Computed values

* polar orthorhombic (Pca21) Hf0.5Zr0.5O2 with Y on 6.25% of the cation sites and compensating vacancies on 1.56% of the O sites, (001) film at +2% biaxial strain, one quasi-random Hf15Zr15Y2O63 cell, lowest unconstrained path found for polarization reversal in 32 formula units: HSE06 on r2SCAN+rVV10 geometries calculated energy band gap (at the transition state) 5.00 eV
* wurtzite Al0.75Sc0.25N containing 4.17 at.% indium relative to total cations, stress-free, single Al34Sc12In2N48 special quasirandom structure, lowest-barrier path found without constraints for polarization reversal in 48 formula units: HSE06 on r2SCAN+rVV10 geometries calculated energy band gap (at the transition state) 4.04 eV